First-principles data

## Fr₂YAcS₄ (space group P3̄m1)
DFT (r2SCAN) results
average volume per atom: 33.0 Å³ per atom

## Ba₂AsCl (space group I4₁/amd)
r²SCAN+rVV10 results
average volume per atom: 35.8 Å³ per atom